DFT results

crystal	symmetry	system	theory	result
Th2NBiO	P3m1	-	HISS	theoretical energy band gap 0.0 eV
orthorhombic Cu5 Os1	Cmmm	-	PBEsol	atomic volume 12 Å^3/atom
rhombohedral Cu1 Ga1 La1 Pd1	R3m	-	SG4	DOS near E_F (about ±0.2 eV) 0.682 states/eV per atom; Fermi velocity averaged over the Fermi surface 4.292 10⁵ m/s
orthorhombic Mg1 O4 Sn3	Amm2	+4.5% shear strain between [010] and [100]	mTASK	theoretical lowest direct bandgap 3.494 eV
orthorhombic Rh5 Ti1	Cmmm	+2% uniaxial strain along [001]	optB88-vdW	atomic volume 14 Å^3/atom
rhombohedral Cd1 Pb4 S1 Te4	R-3m	at 6 GPa	r²SCAN	ΔV/V_0 -9.691 %
orthorhombic S2 Sc3 Se1	Immm	-	rMS-RPBEl	DOS near E_F (about ±0.2 eV) 0.541 states/eV per atom
cubic Co1 Mn2 Sn1	F-43m	+1% biaxial strain in the (111) plane	SCAN	DOS near E_F (about ±0.2 eV) 0.235 states/eV per atom; Fermi velocity averaged over the Fermi surface 7.374 10⁵ m/s
monoclinic Ga1 Na1 O8 Se2	C2/m	-	r²SCAN	static dielectric constant 8
orthorhombic Cd1 Hg2 S3 Te1 Zn1	Amm2	-	Stillinger-Weber (force field)	B_0 65 GPa
Cd4ZnTe5	I-4m2	-	PET-OMat-S+D3(BJ) (machine-learned potential)	isotropic shear modulus μ (Hill approximation) 13.84 GPa; VRH Young's modulus 37.33 GPa; C11 63.76 GPa; C12 23.12 GPa; C13 35.76 GPa; C33 53.19 GPa
NaAlSnTe4	I-4	-	r²SCAN	formation energy -0.5 eV per atom